First-principles data

Formula	Space group	Case	Theory	Result
ceria (CeO2)	-	-	DFT (r2SCAN)	shortest Ce–O bond length 2.35 angstrom
Y2Fe2Si2C	C2/m	(100) surface, ending in half a plane of C over Y	DFT (r2SCAN)	workfunction 2.95 eV
In2NpBr4F2	#12	-	r2SCAN+rVV10	theoretical direct band gap 1.37 eV; theoretical fundamental gap including spin–orbit effects 1.34 eV
AgGeO3	Pmma	-	r2SCAN+rVV10	interlayer spacing in the crystal 3.76 angstrom; shortest distance between atoms in adjacent layers 2.97 angstrom